Computed values

magnesium cadmium oxide (MgCd<sub>3</sub>O<sub>4</sub>) [Cm], (010) facet, 5.3 Å slab by DFT-PBE → avg. NN distance r<sub>NN</sub> 2.047 Å, distance between the top and bottom atomic planes of the slab 3.773 Å, minimum interatomic distance 1.907 Å
Nb-W-Mo compound NbWMo [Fmm2], (010) facet, 9.0 Å slab by DFT-PBEsol → avg. NN distance r<sub>NN</sub> 2.700 Å, distance between the top and bottom atomic planes of the slab 6.805 Å, minimum interatomic distance 2.668 Å
Au-Cu-Sn compound Au<sub>2</sub>CuSn<sub>3</sub> [R-3c], (11-20) facet, 3.7 Å slab by DFT-PBEsol → avg. NN distance r<sub>NN</sub> 2.622 Å, distance between the top and bottom atomic planes of the slab 2.140 Å, minimum interatomic distance 2.606 Å
AlN [F-43m], (110) surface, 7.7 Å film by DFT (r2SCAN) → avg. NN distance r<sub>NN</sub> 1.836 Å, distance between the top and bottom atomic planes of the slab 6.142 Å, minimum interatomic distance 1.779 Å
Ni (111) surface [Fm-3m], 4.0 Å slab by DFT-PBEsol → avg. NN distance r<sub>NN</sub> 2.409 Å, distance between the top and bottom atomic planes of the slab 1.950 Å, minimum interatomic distance 2.409 Å
potassium lanthanum titanium oxide (KLaTiO<sub>4</sub>) [P4/nmm], (100) facet, 9.5 Å slab by DFT-PBEsol → avg. NN distance r<sub>NN</sub> 2.100 Å, distance between the top and bottom atomic planes of the slab 7.989 Å, minimum interatomic distance 1.720 Å
hafnium titanium silicide (HfTiSi<sub>4</sub>) [Amm2], (010) facet, 7.2 Å slab by DFT-PBE → avg. NN distance r<sub>NN</sub> 2.498 Å, distance between the top and bottom atomic planes of the slab 6.038 Å, minimum interatomic distance 2.369 Å
palladium nickel silicide (PdNiSi<sub>2</sub>) [P2<sub>1</sub>/m], (001) facet, 5.8 Å slab by DFT-PBEsol → avg. NN distance r<sub>NN</sub> 2.300 Å, distance between the top and bottom atomic planes of the slab 4.640 Å, minimum interatomic distance 2.260 Å
HgGeSe2 [Pmn21], (100) surface, 5.9 Å film by DFT-PBEsol → avg. NN distance r<sub>NN</sub> 2.419 Å, distance between the top and bottom atomic planes of the slab 4.504 Å, minimum interatomic distance 2.289 Å
ferroelectric LiNbO<sub>3</sub> (11-20) surface [R3c], 5.1 Å slab by DFT-PBEsol → avg. NN distance r<sub>NN</sub> 1.853 Å, distance between the top and bottom atomic planes of the slab 4.732 Å, minimum interatomic distance 1.785 Å
magnesium zinc oxide (MgZnO<sub>2</sub>) [Cm], (010) facet, 6.5 Å slab by DFT-PBEsol → avg. NN distance r<sub>NN</sub> 1.907 Å, distance between the top and bottom atomic planes of the slab 5.011 Å, minimum interatomic distance 1.855 Å
Ga<sub>2</sub>NAs (11-20) surface [P3m1], 3.6 Å slab by DFT-PBE → avg. NN distance r<sub>NN</sub> 2.003 Å, distance between the top and bottom atomic planes of the slab 2.903 Å, minimum interatomic distance 1.861 Å
alpha-quartz GeO<sub>2</sub> (0001) surface [P3<sub>2</sub>21], 9.4 Å slab by DFT (LDA) → avg. NN distance r<sub>NN</sub> 1.736 Å, distance between the top and bottom atomic planes of the slab 7.297 Å, minimum interatomic distance 1.715 Å
GaAlPSb [R3m], (11-20) surface, 4.1 Å film by DFT-PBEsol → avg. NN distance r<sub>NN</sub> 2.380 Å, distance between the top and bottom atomic planes of the slab 2.962 Å, minimum interatomic distance 2.301 Å
TiFeB2 [Pmn21], (100) surface, 9.1 Å film by DFT-PBE (remark: not the ground state) → avg. NN distance r<sub>NN</sub> 1.974 Å, distance between the top and bottom atomic planes of the slab 7.643 Å, minimum interatomic distance 1.768 Å
B31 NiSi (001) surface, 5.5 Å slab by DFT-PBEsol → avg. NN distance r<sub>NN</sub> 2.218 Å, distance between the top and bottom atomic planes of the slab 3.823 Å, minimum interatomic distance 2.193 Å
titanium palladium silicide (TiPdSi<sub>2</sub>) [Pmn2<sub>1</sub>], (100) facet, 7.8 Å slab by DFT-PBE → avg. NN distance r<sub>NN</sub> 2.503 Å, distance between the top and bottom atomic planes of the slab 6.151 Å, minimum interatomic distance 2.395 Å
TiWGe2Si2 [C2], (100) surface, 4.2 Å film by DFT-PBEsol → avg. NN distance r<sub>NN</sub> 2.569 Å, distance between the top and bottom atomic planes of the slab 2.661 Å, minimum interatomic distance 2.557 Å
HfPtS4 [P2/m], sheet, 2 layers by PBE+D3(BJ) (remark: doubtful: the cells may differ in a second way, such as a distortion that only some of them made, so their differences needn't come from the stated change) → avg. NN distance r<sub>NN</sub> 2.431 Å, out-of-plane distance between the outermost atoms 8.630 Å, average layer spacing d<sub>avg</sub> 5.560 Å
WC-type VN (11-20) surface, 6.9 Å slab by DFT-PBE → avg. NN distance r<sub>NN</sub> 1.992 Å, distance between the top and bottom atomic planes of the slab 5.295 Å, minimum interatomic distance 1.908 Å
HfTiGeSi<sub>3</sub> (100) surface [C2], 8.6 Å slab by DFT-PBEsol → avg. NN distance r<sub>NN</sub> 2.560 Å, distance between the top and bottom atomic planes of the slab 6.457 Å, minimum interatomic distance 2.484 Å
CsCl-type ZrRu (110) surface, 18.3 Å slab by DFT-PBEsol → avg. NN distance r<sub>NN</sub> 2.753 Å, distance between the top and bottom atomic planes of the slab 16.09 Å, minimum interatomic distance 2.628 Å
D023 ZrAl<sub>3</sub> (100) surface [I4/mmm], 4.0 Å slab by DFT-PBE → avg. NN distance r<sub>NN</sub> 2.731 Å, distance between the top and bottom atomic planes of the slab 3.015 Å, minimum interatomic distance 2.604 Å
PtS2 [Pnnm], (001) surface, 7.4 Å film by DFT-PBEsol → avg. NN distance r<sub>NN</sub> 2.142 Å, distance between the top and bottom atomic planes of the slab 5.900 Å, minimum interatomic distance 2.111 Å
gallium aluminum antimonide (Ga<sub>3</sub>AlSb<sub>4</sub>) [Cm], (010) facet, 4.3 Å slab by DFT-PBEsol → avg. NN distance r<sub>NN</sub> 2.611 Å, distance between the top and bottom atomic planes of the slab 2.826 Å, minimum interatomic distance 2.603 Å
tungsten molybdenum silicide (WMo<sub>2</sub>Si<sub>6</sub>) [Immm], (001) facet, 19.2 Å slab by DFT-PBEsol → avg. NN distance r<sub>NN</sub> 2.570 Å, distance between the top and bottom atomic planes of the slab 17.49 Å, minimum interatomic distance 2.503 Å
Al<sub>2</sub>PAs (11-20) surface [P3m1], 7.9 Å slab by DFT-PBEsol → avg. NN distance r<sub>NN</sub> 2.359 Å, distance between the top and bottom atomic planes of the slab 6.530 Å, minimum interatomic distance 2.309 Å
titanium chromium antimonide (TiCrSb<sub>2</sub>) [P-3m1], (11-20) facet, 8.1 Å slab by DFT-PBEsol → avg. NN distance r<sub>NN</sub> 2.680 Å, distance between the top and bottom atomic planes of the slab 6.267 Å, minimum interatomic distance 2.659 Å
zinc tungsten oxide (ZnWO<sub>4</sub>) [C2/c], two-dimensional crystal, layer count 1 by PBE+D3(BJ) → avg. NN distance r<sub>NN</sub> 1.856 Å, out-of-plane distance between the outermost atoms 4.463 Å, lattice constant a 4.796 Å, b 4.832 Å
iridium oxide (IrO<sub>2</sub>), film, in (100) orientation,, about 11 Å thick, with selenium in place of the outermost oxygen by DFT-PBEsol → avg. NN distance r<sub>NN</sub> 2.010 Å, out-of-plane distance between the outermost atoms 12.08 Å, shortest interatomic distance between a substituted site and the remainder of the film 2.301 Å
SnSi<sub>2</sub>C<sub>3</sub> [Imm2], two-dimensional crystal, layer count 1 by rev-vdW-DF2 → avg. NN distance r<sub>NN</sub> 1.837 Å, out-of-plane distance between the outermost atoms 5.817 Å, lattice constant a 2.809 Å, b 3.152 Å
Ga<sub>4</sub>P<sub>2</sub>AsSb (11-20) surface [R3m], 4.1 Å slab by DFT-PBE → avg. NN distance r<sub>NN</sub> 2.377 Å, distance between the top and bottom atomic planes of the slab 3.087 Å, minimum interatomic distance 2.314 Å